RPBE//rev-vdW-DF2 run on reaction Al(N(CH3)2)(iPr-amd)* → Al(N(CH3)2)* + iPr-amd* on Al/Ni-terminated NiAl(110), iPr-amd: N,N'-diisopropylacetamidinate (remark: this method puts whole depositions too far uphill) finished: reaction energy (each species adsorbed separately) = 0.99 eV
HSE06 on r2SCAN geometries run on cadmium telluride (CdTe) (F-43m), antiphase domain boundary on (110), after sliding sideways from the ideal structure, with 10×10²⁰ free holes per cm³ (remark: not checked against measurements; the cell has little or no gap) finished: fault energy = 679 mJ/m²
LAK on r2SCAN+rVV10 geometries run on 2H-WSe2 (P63/mmc) with V on 2% of the W sites (3.2×10²⁰ cm⁻³), bulk layered crystal, periodic array of neutral dopants, at the undoped r2SCAN+rVV10 lattice, no spin-orbit coupling (remark: not checked against measurements) finished: shift of the valence band edge on doping (aligned at the host's cores) = 0.055 eV, spectral weight kept by the valence band edge = 96 %, share of the valence band edge on V = 5.8 %, shift of the conduction band edge on doping (aligned at the host's cores) = 0.019 eV, spectral weight kept by the conduction band edge = 99 %, share of the conduction band edge on V = 1.9 %
RPBE run on interstitial C at the asymmetric 33.6° grain boundary (-2 -13 5)/(-3 -3 2) (Σ33) in bcc Mo, site ranked 1 of 76 from the most stable by a learned potential, 0.72 solute atoms per nm² (remark: not checked against measurements) finished: segregation energy from its most stable site in bulk Mo (negative if bound) = -2.02 eV
HSE06 on r2SCAN geometries run on InGaZnO4 with an amorphous structure, O atom (bonded to 1 In, 1 Ga and 1 Zn; to 1 In, 1 Ga and 2 Zn without the defect; 3.21 Å from the defect) at an O vacancy holding two H (charge +2; as one H on metal and a hydroxyl; the missing O was bonded to 3 In and 1 Zn; nearest metals In at 1.8 Å, Zn at 2.0 Å, In at 2.4 Å, In at 2.6 Å and Ga at 3.5 Å) (remark: such values missed their lab check; a learned potential made the glass; includes a lasting rearrangement of the glass; the sign means little, as η is near 1) finished: quadrupole coupling C_Q of ¹⁷O = 4.39 MHz
rev-vdW-DF2 run on the reaction H2* → 2 H* on Ru(10-11) (remark: not checked against measurements) finished: reaction energy (each species adsorbed separately) = -0.81 eV
scalar-relativistic r2SCAN run on neon–lead neutral-atom pair in isolation, lowest electronic state found, classical scattering by the repulsive part of the potential, Pb striking Ne at rest, by laboratory energy (remark: not checked against measurements) finished: nuclear stopping cross section (at 1127 eV) = 690 eV Å², nuclear stopping cross section (at 3380 eV) = 1250 eV Å², nuclear stopping cross section (at 11268 eV) = 2120 eV Å², nuclear stopping cross section (at 33803 eV) = 3130 eV Å²
PBE0-D3(BJ)//ωB97X-D3(BJ) run on gas-phase dissociative electron attachment e⁻ + IrCp(CO)(CNMe) → Ir(CO)(CNMe) + Cp⁻, CNMe: methyl isocyanide (remark: not checked against measurements) finished: thermochemical threshold energy at 0 K = 2.12 eV
ωB97M-V//ωB97X-D3(BJ) run on gas-phase dissociation SiMe(NH2) → Si(NH2) + CH3 (remark: not checked against measurements) finished: bond dissociation energy at 0 K = 3.18 eV
harmonic transition-state theory on rev-vdW-DF2 run on *CH2CNH → *CH2CN + *H on TaSi2(10-12) (Si-terminated) (remark: this method missed its lab check on barriers) finished: log10 of the forward rate constant in s⁻¹ (200 °C) = 2.1, log10 of the forward rate constant in s⁻¹ (300 °C) = 4.1, log10 of the forward rate constant in s⁻¹ (400 °C) = 5.5, log10 of the backward rate constant in s⁻¹ (300 °C, per site at unit coverages) = 4.5, log10 of the reaction probability per collision from the gas (300 °C) = 0.0
r2SCAN+rVV10 run on SiMe3F adsorbed on bare Co(0001), coverage 1.19 per nm², intact (remark: at best metastable, as a reacted form is lower in r2SCAN+rVV10) finished: net Bader charge on the adsorbate = -0.06 e, work function change on adsorption = -1.10 eV, magnitude of the adsorbate's Hirshfeld spin moment = 0.04 μB
TASK run on Zr4Al3 (P6/mmm) (remark: not checked against measurements) finished: ballistic conductance per area (across the (0001) plane) = 0.476 ×10¹⁵ S/m², ballistic conductance per area (across the (10-10) plane) = 0.316 ×10¹⁵ S/m², ballistic conductance per area (across the (11-20) plane) = 0.313 ×10¹⁵ S/m², ballistic conductance per area (across the (10-11) plane) = 0.458 ×10¹⁵ S/m², ballistic conductance per area (mean over all planes) = 0.415 ×10¹⁵ S/m²
scalar-relativistic r2SCAN run on an isolated pair of neutral Al and Cu atoms, lowest electronic state found, relative to the separate atoms (remark: not checked against measurements) finished: interaction energy (0.2 Å apart) = 7200.6 eV, interaction energy (0.25 Å apart) = 4575.4 eV, interaction energy (0.3 Å apart) = 2986.6 eV, interaction energy (0.35 Å apart) = 2020.4 eV, interaction energy (0.4 Å apart) = 1409.8 eV, interaction energy (0.45 Å apart) = 1009.7 eV
RPBE run on Al-substituting Si at the [001] symmetric tilt Σ5 (310) grain boundary in CsCl-type RuAl, one solute atom per 0.84 nm² (remark: not checked against measurements) finished: Rice-Wang change in the work of separation per solute atom (negative if embrittling) (solute at its most stable site on either fracture surface) = 0.13 eV
optB88-vdW//rev-vdW-DF2 run on Al(C2H5)2F(ads) on CoAl(110) with Al/Co termination (remark: the same calculation in rev-vdW-DF2 missed its lab check on binding energies; some starts fell apart, so it may be short-lived) finished: harmonic free energy of adsorption at 10 Pa (200 °C) = -0.32 eV, harmonic free energy of adsorption at 10 Pa (300 °C) = -0.02 eV, harmonic free energy of adsorption at 10 Pa (400 °C) = 0.28 eV
r2SCAN+rVV10 run on hydroxylated α-Al2O3(0001), with 15.3 bridging OH per nm², band of the O-H stretch of hydrogen-bonded OH bonded to two Al (the 3rd highest in wavenumber of 4 such; one mode per cell) at the reacting site before the step O-H* + O-MoF5* → (O)2MoF4* + HF (earlier: MoF6 binds at O-H and loses F as HF), 1.4 nm² cell (remark: not checked against measurements) finished: infrared intensity (per cell, field normal to the surface) = 7.0 km/mol
B2GP-PLYP-D3(BJ)//ωB97X-D3(BJ) run on gas-phase dissociative electron attachment e⁻ + RhCp(C2H4)(CO) → Rh(C2H4)(CO)⁻ + Cp (remark: not checked against measurements) finished: thermochemical threshold energy at 0 K = 1.97 eV
r2SCAN+SOC + Boltzmann transport with a constant mean free path run on Rh2B (Pnma), r2SCAN structure, axes b < a < c (remark: not checked against measurements) finished: transverse orbital magnetoresistance Δρ/ρ (averaged over three axes, with field times mean free path at 100 T nm) = 2.6 %, transverse orbital magnetoresistance Δρ/ρ (averaged over three axes, with field times mean free path at 1000 T nm) = 58 %, longitudinal orbital magnetoresistance Δρ/ρ (averaged over three axes, with field times mean free path at 100 T nm) = 0.96 %, longitudinal orbital magnetoresistance Δρ/ρ (averaged over three axes, with field times mean free path at 1000 T nm) = 14 %
transition-state theory on optB88-vdW//r2SCAN+rVV10 run on monoclinic ZrO2(-111), hydroxylated (4.5 bridging OH per nm²), reaction O-H* + Ru(EtCp)2 → O-Ru(EtCp)* + EtCpH (Ru(EtCp)2 = bis(ethylcyclopentadienyl)ruthenium) at a full inhibitor layer of aniline (bound by aniline + OH* → C6H6N* + H2O; 2.3 per nm²), 1.33 nm² cell, gas at 10 Pa (remark: not checked against measurements; from a constrained structure, not a true saddle; with estimated vibrations) finished: log10 of the net rate per site in s⁻¹, ignoring competing reactions (150 °C) = -9.4, log10 of the net rate per site in s⁻¹, ignoring competing reactions (250 °C) = -7.9, log10 of the net rate per site in s⁻¹, ignoring competing reactions (350 °C) = -6.9
detailed balance with unit sticking on rev-vdW-DF2 run on SiI3N(C(CH3)(NCH3))(CH3) adsorbed on the mixed Ni/Si-terminated NiSi(111) surface (remark: this method missed its lab check on binding energies; a lower, chelated state may have been missed; some starts fell apart, so it may be short-lived) finished: log10 of the desorption rate constant in s⁻¹ (200 °C) = 8.4, log10 of the desorption rate constant in s⁻¹ (300 °C) = 10.5, log10 of the desorption rate constant in s⁻¹ (400 °C) = 12.0
LAK on r2SCAN geometries run on amorphous oxide of Ga and Zn in the atomic ratio 1:5, O atom (neighbours Ga at 1.86 Å (which has 3 O), Zn at 2.02 Å (4 O), Zn at 2.07 Å (4 O), Zn at 2.10 Å (4 O); 2.69 Å from the defect) at an O vacancy (charge +1; the missing O was bonded to 2 Ga and 1 Zn; nearest metals Ga at 1.8 Å, Ga at 2.0 Å, Zn at 2.6 Å, Zn at 3.0 Å and Zn at 3.4 Å) (remark: a learned potential made the glass; this form is never the stable one in HSE06) finished: net s spin on the atom (in its PAW sphere) = 0.004 electrons, net p spin on the atom (in its PAW sphere) = 0.052 electrons
rev-vdW-DF2 run on Si(CH3)2(N(C(CH3)(NCH3))(CH3)) adsorbed on the (111) surface of iridium finished: shortest bond from adsorbate N to surface Ir = 2.09 Å, shortest bond from adsorbate Si to surface Ir = 2.33 Å, longest C-N bond length within the adsorbate = 1.50 Å, C-C bond length within the adsorbate = 1.51 Å, N-Si bond length within the adsorbate = 1.96 Å, longest Si-C bond length within the adsorbate = 1.90 Å
PBE0-D3(BJ)//ωB97X-D3(BJ) run on Cl⁺ fragment ion production via e⁻ + RuClBr3 → RuBr3 + Cl⁺ + 2e⁻ in the gas phase (remark: not checked against measurements) finished: thermochemical threshold energy at 0 K = 15.50 eV
scalar-relativistic r2SCAN run on niobium–indium neutral-atom pair in isolation, lowest electronic state found, spin-unrestricted finished: net number of unpaired spins (0.35 Å apart) = 4, net number of unpaired spins (0.5 Å apart) = 6, net number of unpaired spins (0.6 Å apart) = 2, net number of unpaired spins (0.7 Å apart) = 2, net number of unpaired spins (0.8 Å apart) = 2, net number of unpaired spins (0.9 Å apart) = 2